Computed values

When P₄SrZn₅ [P3̄m1] is calculated with TPSS (remark: doubtful: it includes the strain energy of another functional's geometry), the formation energy per atom is -0.36 eV atom⁻¹.

When Co3Zn2Si [P-3m1] is calculated with DFT (PBEsol), the formation energy per atom is -0.31 eV atom⁻¹.

We ran DFT (r2SCAN) on AsNOTh₂ [P1] and found that its formation energy per atom is -2.55 eV atom⁻¹.

When Ag₂Au₄In₃ [C2/m] is calculated with DFT (r2SCAN), the formation energy per atom is -0.15 eV atom⁻¹.

When Co₆NiPd [Pmm2] is calculated with DFT (r2SCAN), the formation energy per atom is 0.02 eV atom⁻¹.

When In₅MnPt₆ [Immm] is calculated with DFT (PBEsol), the formation energy per atom is -0.37 eV atom⁻¹.

When Al₂GeLi₂O₆ [C2/m] is calculated with optB88-vdW (remark: doubtful: it includes the strain energy of another functional's geometry), the formation energy per atom is -2.75 eV atom⁻¹.

We ran DFT-LDA on GaHfNiPd [F4̄3m] and found that its formation energy per atom is -0.66 eV atom⁻¹.

When AlCo₂Cu₄ [P1] is calculated with MACE-MPA-0 (machine-learned potential), the formation energy per atom is -0.03 eV atom⁻¹.

When FeH₆Tl [R3̄] is calculated with MS0 (remark: not the ground state), the formation energy per atom is 0.40 eV atom⁻¹.

When BMn₃ [I4̄2m] is calculated with DFT (r2SCAN), the formation energy per atom is 0.03 eV atom⁻¹.

We ran PET-OMat-S (machine-learned potential) on MoN₄Na₂Sn [I4̄] and found that its formation energy per atom is -0.30 eV atom⁻¹.